Computed values

Task: estimate the r2SCAN+U+rVV10 result for MnPaBr6 (R-3).
Answer: opposite-spin valence band edge below the VBM 2.15 eV and energy of the other spin channel's band edge above the conduction band minimum 0.49 eV

Task: estimate the r2SCAN+rVV10 result for C₁₀H₁₄CoN₂O₁₀P₂ (P2₁/c).
Answer: opposite-spin valence band edge below the VBM 0.77 eV and energy of the other spin channel's band edge above the conduction band minimum 0.22 eV